Calculated properties

Calculations on Pt2Si (space group P63/mmc) with r²SCAN+rVV10 yield an average DOS within approximately ±0.2 eV of the Fermi level of 0.374 states/eV per atom.
Calculations on YSiGeNbO8 (space group I-4m2) with PBEsol yield a hole effective mass (harmonic mean over directions) of 2.896 m_e.
With PBE, we obtain for Ru3Sr2BaO9 (space group P4/mmm) (-2% [100] uniaxial strain) a unit-cell edge length c of 12.05 angstrom, a ρ of 6.655 g/cm^3, a mean nearest-neighbour (NN) spacing of 2.139 angstrom, a shortest Ba–X distance (X in the first shell) of 2.806 angstrom and a longest Ba bond length in the first coordination shell of 2.905 angstrom.
With PBE, we obtain for NiPtTi2Si4 (space group Pm) an average DOS within approximately ±0.2 eV of the Fermi level of 0.373 states/eV per atom.
With PBE+D3(BJ), we obtain for NbSnTiTe6 (space group Cm) (remark: doubtful) an average DOS within approximately ±0.2 eV of the Fermi level of 0.431 states/eV per atom.
With LDA, we obtain for ordered ZnS0.2Se0.6Te0.2 (space group Imm2) (+1.5% isotropic strain within the (001) plane) an average electron effective mass of 0.10 m_e.
With LDA, we obtain for LaSc3B (space group Pm-3m) an average DOS within approximately ±0.2 eV of the Fermi level of 1.397 states/eV per atom, a G_VRH of 27.49 GPa, an aggregate Young's modulus Y (VRH) of 72.71 GPa, an elastic stiffness coefficient c11 of 133.5 GPa, an elastic stiffness coefficient c12 of 35.57 GPa and an elastic stiffness coefficient c44 of 18.30 GPa.
With PBE+D3(BJ), we obtain for PtSSe (space group P63mc) an average DOS within approximately ±0.2 eV of the Fermi level of 0.575 states/eV per atom.